DFT results

Calculations on the (101) surface of TiZn (P4/mmm) (18.0 Å film) with LDA (VWN) yield a density of states within about 0.2 eV of the Fermi energy of 1.228 states/eV per atom.
With HISS, we obtain for the (110) facet of Ir3PtGa4 (P4/mmm, No. 123) (10.3 Å film) a vacuum work function of 5.2 eV.
Calculations on Fe13In3 (Amm2) with PET-OMat-S (machine-learned potential) yield a bulk modulus B of 122 GPa.
With PET-OMat-S (machine-learned potential), we obtain for CaCo2Sn2 (I4/mmm, No. 139) a V/N of 20 Å³ per atom.
Calculations on Tl_Ag× in PdAgTl2Cl6 (Fm-3m, No. 225) (40-atom cell) with r2SCAN+SOC yield a density of states within about 0.4 eV of the Fermi energy of 0.233 states/eV per atom.
With mBEEF, we obtain for the (110) facet of HfIrSn (F-43m, No. 216) (6.7 Å film) a density of states within about 0.2 eV of the Fermi energy of 1.050 states/eV per atom.
With PET-OMat-S (machine-learned potential), we obtain for the (010) facet of Sc5HfN6 (C2/m, No. 12) (4.7 Å film) a surface formation energy of 2.8 J m-2.
With PBEsol, we obtain for the (10-10) surface of Fe2Co (P-3m1) (10.3 Å film) a vacuum work function of 4.4 eV.
With LDA, we obtain for LaAu2Ag2 (I4/mmm, No. 139) (remark: doubtful: it includes the strain energy of another functional's geometry) a formation enthalpy of -0.4 eV per atom.
Calculations on Cu_Y× in LaYCu2O2Te2 (P4mm, No. 99) (32-atom cell) with TASK (remark: doubtful) yield a total spin magnetic moment of the cell of 0.468 μB and a largest local magnetic moment (spin contribution) of 0.281 μB.
Calculations on Hf_Am in RbAmCO5 (P6_3/mmc, No. 194) (1 in 6) with HSE06 (remark: doubtful: the cell isn't fully relaxed) yield a density of states within about 0.4 eV of the Fermi energy of 0.016 states/eV per atom, a total spin magnetic moment of the cell of 19 μB and a largest local magnetic moment (spin contribution) of 3.354 μB.
Calculations on the (010) surface of TiNiCu2 (P21/m) (7.5 Å film) with HSE06 (remark: doubtful: it includes the strain energy of another functional's geometry) yield a surface formation energy of 1.9 J m-2.
With HSE06, we obtain for the (11-20) facet of BaAlSnH (P3m1, No. 156) (9.1 Å film) a conduction band minimum below the vacuum level of 3.2 eV.
Calculations on LaY5Bi6 (C2/m, No. 12) with optB88-vdW yield a density of states within about 0.4 eV of the Fermi energy of 0.160 states/eV per atom.
With HSE06, we obtain for Al_Ge× in Co2AlGe (Fm-3m, No. 225) (32-atom cell) a density of states within about 0.4 eV of the Fermi energy of 0.248 states/eV per atom, a spin polarisation near the Fermi level of 6.68 %, a total spin magnetic moment of the cell of 12.81 μB and a largest local magnetic moment (spin contribution) of 1.012 μB.
Calculations on the (10-11) facet of Co3Al4 (R-3m, No. 166) (10.2 Å film) with PBEsol yield a vacuum work function of 4.1 eV.
Calculations on V5RhSi2 (P-4m2, No. 115) with AM05 yield a density of states within about 0.4 eV of the Fermi energy of 0.689 states/eV per atom.
With r2SCAN, we obtain for the (101) surface of Hf5TaFe4 (P4/mmm) (9.2 Å film) a density of states within about 0.2 eV of the Fermi energy of 0.607 states/eV per atom.
With PBEsol+D3(BJ), we obtain for CaAu2GeS2Se2 (C2, No. 5) an average electron effective mass of 0.34 m0.
With HSE12s, we obtain for the (100) facet of tetragonal perovskite CsSrCl3 (11.6 Å film) a calculated Eg^dir of 6.025 eV.
With r2SCAN, we obtain for Co_Au× in Sr2CoAuN (P4/mmm, No. 123) (30-atom cell) (remark: doubtful) an average outward breathing displacement of the defect's nearest neighbours of -0.006 Å and a maximum atomic displacement in the host lattice of 0.071 Å.
Calculations on the (001) facet of Pd5AuIn6 (P2/m, No. 10) (7.0 Å film) with r2SCAN (remark: doubtful: it includes the strain energy of another functional's geometry) yield a surface formation energy of 0.8 J m-2.
Calculations on N_i× in ScGe3 (Cmcm, No. 63) (32-atom cell, Sc-rich) with HSE06 (remark: doubtful: it includes the strain energy of another functional's geometry) yield an E_form of 0.8 eV.
With rVV10, we obtain for the (0001) facet of MgNiO3 (R-3, No. 148) (13.5 Å film) a conduction band minimum below the vacuum level of 5.7 eV.